Formula  Symmetry  Case  Functional  Remark  Result
SiSnV6  Pm-3, cubic  -  DFT (PBEsol)  doubtful  density of states within about 0.4 eV of the Fermi level 1.105 states/eV per atom
AlN  -  sheet  DFT (PBE)  -  lattice constant a 3.126 Å; height between the outermost atoms 0.000 Å
HfZrSe4  I-4m2  (100) surface, 7.9 Å film  DFT (PBE)  doubtful: it includes the strain energy of another functional's geometry  surface energy 0.26 J/m²
CdHgS5Zn3  Cm, monoclinic  neutral Zn-site vacancy (site 2 of 3), periodic cell with 30 atoms  DFT (PBEsol)  -  mean outward shift of the defect site's first shell of neighbours 0.004 Å; largest shift of a host atom 0.122 Å